First-principles data

LDA on r²SCAN+rVV10 geometries gives a short-circuited W(110)/Hf0.5Zr0.5O2(001)/W(110) capacitor with a polar Pca2_1 film (8 cation monolayers of ordered alloy, misfit taken up by straining the bcc W, abrupt interfaces, no domain walls, 1/6 ML of O added at the top interface (ML = one per outermost cation), downward polarization referred to cubic fluorite) (remark: not checked against measurements; includes any change in the interface's reconstruction) an uncorrected ΔEox (stoichiometric → oxidised interface, vs. O2 at 0 K) of -4.24 eV per O added.

LDA on r²SCAN+rVV10 geometries predicts that a shorted FeCAP made of (001)-oriented Pca21 Hf0.5Zr0.5O2 and (111)-oriented, titanium-terminated TiN electrodes (8 cation planes thick, ordered alloy, rock-salt TiN strained to fit the film, abrupt single-domain model, polarization counted from cubic fluorite, with 1 O added for each outermost cation at its top interface, polarized toward the top interface) (remark: not checked against measurements; the reference film became distorted at an interface; includes any change in the interface's reconstruction) has an uncorrected ΔEox (stoichiometric → oxidised interface, vs. O2 at 0 K) of -5.40 eV per O added.